DFT results

Q: What does r²SCAN give for H$_{i}$ migration in trigonal Nb$_2$N in P$\bar{3}$1m, #162 (highest saddle point for diffusion in the (001) plane, H coordinated by 3 Nb and 1 N)?
A: The shortest H-Nb distance is 1.81 Å, the shortest H-N distance is 2.31 Å, the distance of H from the nearest ideal Nb site is 1.67 Å and the length of H's hop is 1.77 Å.